Calculated properties

crystal; symmetry; functional; electronic density of states at the Fermi level N(EF) [per eV per atom]
tetragonal BaMgInGe₂; I4̄m2; r2SCAN meta-GGA; 0.34
tetragonal BaIn₄Ga₃; P4/mmm; r2SCAN meta-GGA; 0.25
rhombohedral HfCu₄Be; R3m; r2SCAN meta-GGA; 0.068
monoclinic Ba₃Mg₂Zn₄; C2/m; r2SCAN meta-GGA; 0.68